| Formula | Method | Remark | Result |
|---|---|---|---|
| elementary step CH3C(CH)O* + * → CH3C(C)O* + H* on Cu(111) | harmonic transition-state theory on r2SCAN+rVV10//rev-vdW-DF2 | the same calculation in rev-vdW-DF2 missed its lab check on barriers | log10(k_f/s⁻¹) at 200 °C -1.0; log10(k_f/s⁻¹) at 300 °C 1.5; log10(k_f/s⁻¹) at 400 °C 3.3; log10 of the backward rate constant in site⁻¹ s⁻¹ at 300 °C and unit coverages 7.4 |
| reaction Mo(CH3)Cp2Cl* + H* → MoCp2Cl* + CH4* on Mo(110) | harmonic transition-state theory on optB88-vdW//rev-vdW-DF2 | the same calculation in rev-vdW-DF2 missed its lab check on barriers; the barrier may be far too high, as the path may not begin at the reactant's lowest pose | log10 of the forward rate coefficient in s⁻¹ per surface site at 200 °C, for unit coverages of the reactants -10.9; log10 of the forward rate coefficient in s⁻¹ per surface site at 300 °C, for unit coverages of the reactants -6.7; log10 of the forward rate coefficient in s⁻¹ per surface site at 400 °C, for unit coverages of the reactants -3.8; log10 of the backward rate constant in site⁻¹ s⁻¹ at 300 °C and unit coverages -5.5 |
| CF3C(O)CC(CF3)O* → CC(CF3)O* + CF3CO* on Ru(0001) | harmonic transition-state theory on r2SCAN+rVV10//rev-vdW-DF2 | the same calculation in rev-vdW-DF2 missed its lab check on barriers | log10(k_f/s⁻¹) at 200 °C 6.1; log10(k_f/s⁻¹) at 300 °C 7.3; log10(k_f/s⁻¹) at 400 °C 8.1; log10 of the backward rate constant in site⁻¹ s⁻¹ at 300 °C and unit coverages 4.9 |
| elementary step MoO(NH)(OH)Cl* → MoO(NH)Cl* + OH* on the Mo/N termination of β-Mo2N(001) | harmonic transition-state theory on optB88-vdW//rev-vdW-DF2 | the same calculation in rev-vdW-DF2 missed its lab check on barriers | log10(k_f/s⁻¹) at 200 °C 3.3; log10(k_f/s⁻¹) at 300 °C 5.0; log10(k_f/s⁻¹) at 400 °C 6.2; log10 of the backward rate constant in site⁻¹ s⁻¹ at 300 °C and unit coverages 12.0 |